Computed values

- the reaction MoO2Cl2* → MoOCl2* + O* on Si-terminated tetragonal MoSi2(112) precovered with 4.0 N(CH3)2 per nm², 1.24 nm² cell: RPBE//rev-vdW-DF2 (remark: the surface itself rearranges) coverage-induced shift of the transition-state energy from its clean-surface value, both relative to the gas phase 1.05 eV
- Cd-doped AlP (F-43m, 6.25% of Al sites substituted, 1.5×10²¹ cm⁻³), periodic dopants in the neutral charge state, lattice vectors of the r2SCAN-relaxed undoped host: r2SCAN meta-GGA (remark: the same calculation in HSE06 missed its lab check) spin-orbit correction to the optical mass of the rigid-band host at equal hole concentration 3 %
- clean amorphous Al2O3 surface, Ga atom (bonded to 2 C, and to O of the surface) of intact adsorbed GaMe3, at a coverage of 0.90/nm²: r²SCAN ΔSCF on r²SCAN+rVV10 geometries (remark: its lab check passed, but had no case like this; one small patch, and a learned potential made the glass; partly dissociated, with a bond stretched by over 18%; its calibration, in a metal, may not carry over; at best metastable, as a reacted form is lower) Ga 2p3/2 BE (vs. E_vac of the adsorbate-free surface, one-point calibration to experiment) 1123.28 eV
- the aqueous cleavage of the Si-Ge bond of Si(GeH3)2(OH)-GeH3 (a cluster model of SiGe) by F⁻ with NH4⁺, 3 further explicit waters, etchant at 1 mol/L, its parts already together, associative path: ωB97M-V/SMD//B3LYP-D4 (remark: this method missed its lab check; the vibrations don't confirm a saddle) free energy of the Si–F bond-forming transition state TS1 relative to the isolated reactants at 25 °C 40.8 kJ/mol
- gaseous HfH2Cl2, name: dichlorodihydridohafnium: binary-encounter-Bethe (BEB) theory on G0W0 levels//ωB97X-D3(BJ) (remark: not checked against measurements) total electron impact ionisation cross-section at 12 eV 0.0849 Å², total electron impact ionisation cross-section at 15 eV 1.78 Å², total electron impact ionisation cross-section at 20 eV 4.97 Å², total electron impact ionisation cross-section at 30 eV 8.80 Å², total electron impact ionisation cross-section at 50 eV 11.5 Å², total electron impact ionisation cross-section at 70 eV 11.9 Å²
- bare AlN(10-10), C atom (bonded to H, 2 C and Co; one of 5 alike) of intact adsorbed CoCp(CO)2, coverage 1.08 per nm²: r²SCAN ΔSCF on r²SCAN+rVV10 geometries (remark: not checked against measurements) core-level C 1s binding-energy shift (relative to C bonded to H, 2 C and Co in gaseous CoCp(CO)2) -0.78 eV, initial-state part of the C 1s shift (relative to C bonded to H, 2 C and Co in gaseous CoCp(CO)2) 0.45 eV, final-state (screening) part of the C 1s shift (relative to C bonded to H, 2 C and Co in gaseous CoCp(CO)2) -1.23 eV
- Cu3Al [Pmmn], free-standing 0.98 nm diameter [001] nanowire, with the a axis shorter than b, 28 atoms per repeat, as Al7Cu21: RPBE on rescaled r²SCAN geometries (remark: this method missed its lab check on elements' work functions) workfunction ϕ 4.29 eV
- amorphous indium gallium oxide with an atomic In:Ga ratio of 1:5, Ga atom (bonded to 5 O; 2.33 Å from the defect) at an O vacancy (charge 0; the missing O was bonded to 4 Ga; nearest metals Ga at 1.5 Å, Ga at 2.0 Å, Ga at 2.3 Å, Ga at 2.4 Å and Ga at 3.3 Å): r2SCAN meta-GGA (remark: such values missed their lab check; a learned potential made the glass) NQCC C_Q for Ga-71 -14.5 MHz, quadrupolar asymmetry 0.23
- amorphous indium zinc oxide with an atomic In:Zn ratio of 5:1, In atom (bonded to 5 O; 3.97 Å from the defect) (the higher in shift of 2 such) at an O vacancy holding one H (charge +1; as H on metal; the missing O was bonded to 3 In and 1 Zn; nearest metals In at 1.8 Å, In at 2.0 Å, Zn at 2.2 Å, In at 2.4 Å and In at 3.4 Å): r2SCAN meta-GGA (remark: not checked against measurements; a learned potential made the glass; includes a lasting rearrangement of the glass; without the cell's charged background, about 0.2 eV higher per unit of positive charge; with the core hole its sign may differ) In 1s binding energy shift without final-state effects, relative to the In average in the defect-free film 0.12 eV, initial-state chemical shift of the In 1s XPS binding energy from the same atom's defect-free value 0.10 eV
- transition state of the gas-phase abstraction Al(CH3CH(CH3)O)(CH3)2 + CF3 → Al(CH3C(CH3)O)(CH3)2 + CHF3, doublet PES: ωB97X-D3(BJ) length of the C-H bond being cleaved 1.20 Å, Mayer bond order of the scissile carbon–hydrogen bond 0.70, bond-forming C···H distance 1.64 Å, forming-bond C-H Mayer BO 0.29
- hexagonal BN, B on the N site, net spin moment: 0 μB for charge 0, 1 μB for charge -1: HISS (remark: such barriers missed their lab check, and real ones can be far lower) nonradiative electron capture barrier in the Marcus approximation, charge state 0 before capture 2.38 eV
- ZnTe [F-43m], Cl on Te's site next to interstitial H, in its lowest form at each charge: HSE06 hybrid DFT (remark: not checked against measurements) relaxation volume ΔV_rel of the 0 charge state -2.5 Å^3, lowest (most negative or least positive) strain derivative of the formation energy among defect orientations, (001) biaxial tension, q = 0 -34 meV/%, (dE_f/dε_∥)_max over orientations, (001) biaxial strain, tension positive, q = 0 89 meV/%, lowest slope of formation energy vs. tensile strain among defect orientations, uniaxial stress along [110], charge 0 -17 meV/%, strain derivative of the defect formation energy for uniaxial stress along [110] (tensile strain positive), charge state 0, maximum over defect orientations 68 meV/%
- RhSi [Pnma, #62], Sn incorporated on the Si sublattice: PBEsol on r²SCAN geometries (remark: not checked against measurements) heat of solution of tin (references: bulk Sn and bulk Si) 1.57 eV
- Si2N2O [Cmc21], N on O's site next to O on N's site, in its lowest form at each charge: HSE06 hybrid DFT (remark: not checked against measurements) Fermi level above E_V at which the stable charge state changes between 0 and -2, for a hydrostatic volume change of -1.5% 5.015 eV, Fermi level above E_V at which the stable charge state changes between 0 and -2, for a hydrostatic volume change of +1.5% 4.993 eV, thermodynamic transition level ε(0/-2) relative to the valence band maximum under -2% biaxial strain in the (001) plane 4.953 eV, thermodynamic transition level ε(0/-2) relative to the valence band maximum under +2% biaxial strain in the (001) plane 5.136 eV, Fermi level above E_V at which the stable charge state changes between 0 and -2, at -1% strain under uniaxial stress along [100] 4.937 eV, Fermi level above E_V at which the stable charge state changes between 0 and -2, at +1% strain under uniaxial stress along [100] 5.050 eV
- amorphous indium gallium oxide with an atomic In:Ga ratio of 1:1, Ga atom (with a share of the trapped electrons; neighbours O at 1.88, 1.95 and 1.99 Å; nearest metal Ga at 2.55 Å; 1.69 Å from the defect) at an O vacancy (charge 0; the missing O was bonded to 1 In and 2 Ga; nearest metals Ga at 1.5 Å, Ga at 1.7 Å, In at 2.3 Å, In at 3.5 Å and In at 3.6 Å): r2SCAN meta-GGA (remark: a learned potential made the glass) defect-induced increase in the s-electron population of the atom's sphere 0.10
- amorphous Ga-Zn oxide (Ga:Zn = 1:5), O atom (of a hydroxyl; neighbours Zn at 2.02 Å (which has 4 O), Zn at 2.11 Å (5 O), Zn at 2.12 Å (4 O); H at 0.968 Å; 0.97 Å from the defect) at interstitial H (charge +1; as a hydroxyl; nearest metals Zn at 2.3 Å, Zn at 2.4 Å, Zn at 2.5 Å, Zn at 2.7 Å and Zn at 2.7 Å): r²SCAN with half a core hole (remark: such values missed their lab check; a learned potential made the glass; includes a lasting rearrangement of the glass) change in oxygen K-edge X-ray absorption onset energy from that of the same atom without the defect 2.28 eV, shift in the center of gravity of the O K-edge absorption relative to the same atom without the defect 1.04 eV
- glassy Al2SiO5, one Ne atom, at one cell's bottleneck, in a ring of 2 Al, 3 Si and 5 O atoms, centred 1.62 Å from the nearest atom of the undisturbed glass, closest contact Ne to O 2.20 Å: rev-vdW-DF2 on r²SCAN+rVV10 geometries (remark: not checked against measurements; a learned potential made the glass) gas permeation barrier, taken as the maximum insertion energy along the easiest path through the glass with respect to the free gas 1.82 eV, energy barrier for diffusion along the easiest path through the glass (highest point minus lowest-energy site) 1.66 eV
- TiN [Fm-3m, #225], Si dopant at an Ti lattice site, cation-plane coherent TB on (111),: r2SCAN meta-GGA Bader charge on Si at the site closest to the fault plane 2.38 e
- first transition state in the aqueous cleavage of the Ga-O bond of [Ga(OH)3-OSi(OH)3]⁻ (a cluster model of a silicate of Ga) by H2O2 (keeping its O-O bond), 3 further explicit waters, etchant at 1 mol/L, a path on which the metal first binds the new group; at this point: Ga-O forms and H transfer: B3LYP-D4/C-PCM imaginary-mode frequency ν_i (magnitude) 400 1/cm, d(Ga–O) of the forming bond 2.226 Å
- the reaction Mo(NH)I* → Mo(HI)N* on Mo/N-terminated β-Mo2N(001): rev-vdW-DF2 (remark: this method missed its lab check; the program warned about an electronic state; a lower path, on which other bonds change too, may exist) activation energy from the adsorbed reactant 3.01 eV
- a-Al2O3/a-InGa3Zn2O8 stack, O atom (bonded to 3 Al at 1.78 to 1.81 Å; 2.6 Å from the defect's centre; 5.3 Å into the amorphous Al2O3 from the other interface) at an O vacancy with added N (charge -1; 5.4 Å into the amorphous Al2O3 from the interface) in a stack: HSE06 ΔSCF (remark: atoms' shifts narrowly missed their lab check; one small model of the interface; includes a wider rearrangement of the stack) O 1s binding energy shift relative to the average inside the defect-free amorphous Al2O3 -0.40 eV
- V_O near the a-Al2O3/1L-MoS2 interface, 5.2 Å inside amorphous Al2O3 from interface 1, site coordinated by 3 Al, Fermi level at the valence band maximum of single-layer MoS2, relative to O2 molecules: HSE06+D3(BJ) (remark: one site in one model; not checked against measurements) formation energy of the defect with charge q = 0 6.35 eV
- TaN [P-6m2, #187], vacancy-assisted Li migration, on the Ta sublattice, in a pair with one Ta vacancy: PBEsol on r²SCAN geometries (remark: the same calculation in r2SCAN missed its lab check; a structure wasn't relaxed in its final electronic state) activation energy of diffusion at a fixed vacancy concentration 2.22 eV
- ZnF2(110) + 1 ZnF2 unit, ligand transfer F* + BCl3 → Cl* + BFCl2, which hands Cl to the added Zn atom (originally bonded to 5 F), surface area of 1.65 nm² per cell: r²SCAN+rVV10 (remark: the product has a lower form) bond distance of the new Cl–Zn bond in the final state 2.09 Å